DFT results

Formula  System  Method  Remark  Result
O vacancy with added H and F near the interface of HfO2/SiO2 on Si0.75Ge0.25(001) strained to Si  interface 1: top Si0.75Ge0.25(001) face/a-SiO2, site 0.1 Å into the SiO2  DFT-HSE06  one site in one model; not checked against measurements  energy released on binding free H and F atoms, with the system held at charge 0 throughout 7.09 eV; binding energy (positive if bound) relative to a free H atom and a free F atom (Fermi level at the VBM of Si0.75Ge0.25) 7.09 eV; binding energy (positive if bound) relative to a free H atom and a free F atom (Fermi level at mid-gap of Si0.75Ge0.25) 7.09 eV; binding energy (positive if bound) relative to a free H atom and a free F atom (Fermi level at the CBM of Si0.75Ge0.25) 7.09 eV
O vacancy with added H and F near the interface of SiO2 on the polar faces of 4H-SiC  0.9 Å into the amorphous SiO2 from interface 1, the Si face (0001) of 4H-SiC against SiO2  DFT-r2SCAN  one site in one model; its depth differs with its charge; not checked against measurements  energy released on binding free H and F atoms, with the system held at charge 0 throughout 7.07 eV; binding energy (positive if bound) relative to a free H atom and a free F atom (Fermi level at mid-gap of 4H-SiC) 7.07 eV; binding energy (positive if bound) relative to a free H atom and a free F atom (Fermi level at the CBM of 4H-SiC) 7.07 eV
O vacancy plus added H and F near the interface between amorphous SiO2 and the amorphous InGaZnO4 beneath it  a-SiO2 side of interface 1, d = 1.6 Å  DFT-HSE06  one site in one model; not checked against measurements  energy released on binding free H and F atoms, with the system held at charge 0 throughout 7.59 eV
an N vacancy with added H and F near the interface of Al2O3 on GaN(0001)  1.5 Å into the GaN from interface 1, the Ga face, (0001), of GaN against Al2O3  DFT-HSE06  one site in one model; the defect moves or rebonds away from this site; includes a wider rearrangement of the stack; not checked against measurements  energy released on binding free H and F atoms, with the system held at charge +1 throughout 5.73 eV; binding energy (positive if bound) relative to a free H atom and a free F atom (Fermi level at the CBM of GaN) 6.48 eV
an O vacancy with added H and F near the interface of amorphous Al2O3 on β-Ga2O3(-201)  1.1 Å into the amorphous Al2O3 from interface 1  DFT-HSE06  one site in one model; its depth differs with its charge; not checked against measurements  binding energy (positive if bound) relative to a free H atom and a free F atom (Fermi level at the CBM of β-Ga2O3) 7.93 eV